Calculated properties

We ran DFT (r2SCAN) on Bi<sub>2</sub>Co<sub>3</sub>O<sub>9</sub> (bismuth cobalt oxide) (I23) and found that its G-modulus is 67 GPa and its Young's modulus is 165 GPa.